NbAu4 [R-3m], (10-11) surface, 10.0 Å film; MACE-MPA-0 (machine-learned potential); surface energy σ 1.03 J m⁻²
CaNi2In2 [I4/mmm], (100) surface, 4.3 Å film; SevenNet-l3i5 (machine-learned potential); surface energy σ 0.63 J m⁻²
rhombohedral Mo2TaW2(0001) surface [No. 166], 13.7 Å film; PET-OMat-S (machine-learned potential); surface energy σ 2.99 J m⁻²
W2MoCo3 [Pmm2], (110) surface, 8.5 Å film; SOGGA (remark: doubtful: it includes the strain energy of another functional's geometry); surface energy σ 3.01 J m⁻²
Pb2STe [C2/m], (001) surface, 21.5 Å film; DFT (LDA) (remark: doubtful: it includes the strain energy of another functional's geometry); surface energy σ 0.45 J m⁻²
CdZn3Se2Te2 [Cm], (010) surface, 10.5 Å film; r2SCAN+D3(BJ); surface energy σ 0.41 J m⁻²
monoclinic SSe2Te2Zn5(010) surface [No. 8], 4.1 Å film; DFT-HSE06; surface energy σ 0.23 J m⁻²
Sb4SeTe5 [Imm2], (010) surface, 12.3 Å film; DFT-HSE06 (remark: doubtful: it includes the strain energy of another functional's geometry); surface energy σ -0.25 J m⁻²
orthorhombic AgCsKSb(110) surface [No. 40], 12.8 Å film; PET-OMat-S (machine-learned potential); surface energy σ 0.37 J m⁻²
TiTa6Nb2 [P-3m1], (11-20) surface, 4.6 Å film; DFT-PBEsol; surface energy σ 2.49 J m⁻²
Fe2RhAu [I4/mmm], (100) surface, 7.6 Å film; MS-B86bl (remark: doubtful: it includes the strain energy of another functional's geometry); surface energy σ 2.05 J m⁻²
trigonal O6SnTi2(10-11) surface [No. 162], 12.4 Å film; rigid-ion Morse (force field) (remark: doubtful: the cell isn't fully relaxed); surface energy σ 1.59 J m⁻²